Computed values

Task: estimate the RPBE result for SiH4/β-Mo2N(001) (clean surface) (non-dissociative adsorption, θ = 0.69 nm⁻²) (remark: the surface is metastable, as it has a lower form; at best metastable, as a reacted form is lower in r2SCAN+rVV10).
Answer: length of the shortest adsorbate-to-surface Si-N bond 1.77 Å

Task: estimate the transition-state theory on rev-vdW-DF2//r2SCAN+rVV10 result for the reaction [C2H3O2]* + Ru(PhEt)(Et-chd) → [C2H3O2]Ru(PhEt)* + Et-chd (Ru(PhEt)(Et-chd) = (1-ethyl-1,4-cyclohexadiene)(ethylbenzene)ruthenium) at a full inhibitor layer of acetic acid (bound by AcOH → C2H3O2* + ½ H2; 7.6 per nm²) on bare Ru(0001) (1.57 nm² cell, gas at 10 Pa) (remark: not checked against measurements; a higher saddle may lie on the way; from a constrained structure, not a true saddle; with estimated vibrations).
Answer: activation energy for reaction out of the adsorbed state from the Arrhenius equation at 250 °C 3.45 eV, decadic logarithm of the rate coefficient in s⁻¹ for reaction out of the adsorbed state at 250 °C -18.3 and log10 of the reaction probability per impingement at T = 250 °C -34.1